Simulation summary

Rh₂Se₃ (Pbcn, orthorhombic) was studied in r2SCAN with spin–orbit coupling (remark: The undoped crystal's own electrons and holes change the coefficient by 10 μV/K or more up to 10²⁰ per cm³ at 300 K, up to 10²⁰ at 600 K and up to 10²¹ at 900 K, and the second set's often at heavier doping and lower temperature too. Those values, of which some even have their sign reversed, hang on the overlap, and on giving electrons and holes the same relaxation time. r2SCAN can close a real gap), where its undoped Seebeck coefficient (b, 600 K) equals -9 μV/K.

Ruddlesden-Popper Ba₃Zr₂S₇ (I4/mmm, tetragonal) was studied in r2SCAN with spin–orbit coupling (remark: The undoped crystal's own electrons and holes change the coefficient by 10 μV/K or more up to 10¹⁸ per cm³ at 600 K and up to 10¹⁹ at 900 K, and the second set's often at heavier doping and lower temperature too. Those values, of which some even have their sign reversed, hang on the gap, and on giving electrons and holes the same relaxation time. r2SCAN usually makes a gap too narrow. HSE06 gives these bands a gap of 1.24 eV), where its undoped Seebeck coefficient (600 K) equals -528 μV/K and its undoped Seebeck coefficient (900 K) equals -374 μV/K.

Within r2SCAN with spin–orbit coupling, Sr₄Bi₂S (Cmce, orthorhombic) (remark: The undoped crystal's own electrons and holes change the coefficient by 10 μV/K or more up to 10¹⁸ per cm³ at 900 K, and the second set's often at heavier doping and lower temperature too. Those values hang on the gap, and on giving electrons and holes the same relaxation time. r2SCAN usually makes a gap too narrow. HSE06 gives these bands a gap of 0.62 eV) is found to have a undoped Seebeck coefficient (a, 300 K) of -491 μV/K and a undoped Seebeck coefficient (c, 300 K) of -917 μV/K.

YZnPO (R3̄m, rhombohedral) was studied in HSE06 with spin–orbit coupling, where its undoped Seebeck coefficient (a, 900 K) equals 194 μV/K and its undoped Seebeck coefficient (c, 900 K) equals -1203 μV/K.